Simulation summary

Calculations on HfSnTe2 in P4mm with DFT (LDA) (remark: doubtful: it includes the strain energy of another functional's geometry) yield a mixing enthalpy with respect to P4/nmm HfTe and P4/nmm SnTe of 181.6 meV atom⁻¹.